| Crystal | Theory | Remark | ΔE_sub of Si relative to the most stable Si state there [eV] | Excess energy of the Si_Rh–V_Rh defect complex over the most favorable Si state there [eV] | Relative stability of the Si interstitial/interstitialcy (energy above the lowest-energy Si state there) [eV] |
|---|---|---|---|---|---|
| Si diffusion along the Σ5 (310)[001] symmetric tilt grain boundary in fcc Rh | r2SCAN meta-GGA | this method missed its lab check | 0.00 | 1.21 | 0.03 |